We ran DFT-HSE06 on RbPbBr3 [Pnma] and found that its computed bandgap energy is 3.6 eV.
We ran DFT-r2SCAN on RuOsB2 [Imm2, no. 44] and found that its net magnetization is 0.0 μB per atom.